First-principles data

Mn on Ge's site in rutile GeO2 [P42/mnm] (charge -1, spin 2, about D2h symmetry, nucleus: Ge with 6 O at 1.85 to 1.93 Å, 2.86 Å from the atom with the most spin, mean of 2 alike) was studied in HSE, where its quadrupole coupling eQVzz/h of ⁷³Ge equals -22.8 MHz, its field-gradient asymmetry η equals 0.63, its net spin on the atom (in its Voronoi cell) equals 0.005 electrons, its net s spin on the atom (in its PAW sphere) equals 0.005 electrons and its net p spin on the atom (in its PAW sphere) equals 0.002 electrons.